formula	space group	system	functional	result
PtLaAs	I4_1md	-	r2SCAN	electronic DOS in a window of about ±0.2 eV centered on the Fermi energy 0.412 states/eV per atom; G_Hill 41.35 GPa; modulus of elasticity (Hill average) 110.7 GPa; elastic stiffness constant C11 169.8 GPa; elastic stiffness constant C12 75.66 GPa; elastic stiffness constant C13 83.78 GPa
Rb2ScSbS4	P2/m	-	LDA	cell volume per atom 24.2 Å3/atom
Ni7W	Fm-3m	+2.4% uniaxial strain along [111]	PBEsol	electronic DOS in a window of about ±0.2 eV centered on the Fermi energy 1.142 states/eV per atom; spin polarization near the Fermi level -14.89 %; strain-induced change in total energy 7.061 meV atom⁻¹; σ (uniaxial, tension positive) 8.352 GPa
Al5P4As	R-3m	-	r2SCAN	elastic stiffness constant C33 178.2 GPa; elastic stiffness constant C44 63.46 GPa; ν (Hill average) 0.255; longitudinal acoustic velocity (polycrystalline average) 7.449 km/s; S-wave velocity of the polycrystalline material 4.273 km/s; Debye temperature from elastic constants 555.1 K
Al2PAs	Pmn21	+2.4% uniaxial strain along [010], other dimensions held	GFN1-xTB (tight binding)	strain-induced change in total energy 4.355 meV atom⁻¹; σ (uniaxial, tension positive) 2.662 GPa
SnIr2Cr	Fm-3m	-	PBEsol+DMFT	largest lasting magnetic moment of any d shell in the paramagnetic regime 3.759 Bohr magnetons; largest instantaneous d-shell magnetic moment 3.931 Bohr magnetons
BSiSbN4	R3	-	DD-RSH-CAM	calculated direct band gap 5.294 eV
Hf3Ba4O10	I4/mmm	-1% uniaxial strain along [001]	PET-OMAD-S (machine-learned potential)	cell volume per atom 15.1 Å3/atom
Ni5ZrHf4	P4/mmm	-	PET-OMat-S (machine-learned potential)	elastic stiffness constant C44 32.48 GPa; ν (Hill average) 0.399; longitudinal acoustic velocity (polycrystalline average) 4.009 km/s; S-wave velocity of the polycrystalline material 1.643 km/s; Debye temperature from elastic constants 219.3 K
B2 MnNi	Pm-3m	+1% biaxial strain in the (001) plane, other dimensions held	PBEsol	net magnetic moment μ 2.16 Bohr magnetons per atom
Nb3Ru4C6	R-3m	-	r2SCAN	ΔEf -0.14 eV atom⁻¹
Hg3Zn3Se4Te2	Cm	+0.8% biaxial strain in the (100) plane	SG4	cell volume per atom 27.6 Å3/atom